Computed values

Formula & Space group & Case & Functional & Remark & Result \\
\hline
(110)-oriented CsCl-type MgPd surface & Pm-3m & - & RPBE & - & ΔE_O (RPBE) -0.04 eV; ΔE_C (RPBE) 3.53 eV; RPBE adsorption energy of C relative to that of O 3.573 eV \\
(001)-oriented NdMnIrSi2 surface & I-4m2 & - & RPBE & - & ΔE_O (RPBE) -1.50 eV; ΔE_ads(OOH) at the RPBE level 2.37 eV; difference in adsorption energy (O minus OOH) calculated with the RPBE functional -3.87 eV \\
hcp Co & P63/mmc & (0001) surface & RPBE & - & ΔE_O (RPBE) 0.04 eV; ΔE_ads(CO) at the RPBE level -1.34 eV; difference in adsorption energy (O minus CO) calculated with the RPBE functional 1.38 eV \\
(100)-oriented perovskite SrIrO3 surface & - & - & RPBE & - & ΔE_O (RPBE) 1.40 eV; ΔE_ads(CO) at the RPBE level -1.31 eV; difference in adsorption energy (O minus CO) calculated with the RPBE functional 2.72 eV \\
(111)-oriented Nb3Mo surface & Pm-3n & slab: large & RPBE & - & ΔE_O (RPBE) -2.49 eV \\
(001)-oriented Sc2CuSb4 surface & P-4m2 & slab: large & RPBE & - & ΔE_O (RPBE) -0.716 eV \\
FePd2Au & P4/mmm & (001) surface & RPBE & relaxed again to a c axis 9% longer than its try's & ΔE_O (RPBE) 1.85 eV; ΔE_ads(CO) at the RPBE level -0.85 eV; difference in adsorption energy (O minus CO) calculated with the RPBE functional 2.695 eV \\
BaCu3O4 & Cmmm & (001) surface & RPBE & relaxed again to a volume 9% larger than its try's & ΔE_O (RPBE) 1.71 eV; ΔE_ads(OH) at the RPBE level -0.06 eV; difference in adsorption energy (O minus OH) calculated with the RPBE functional 1.77 eV \\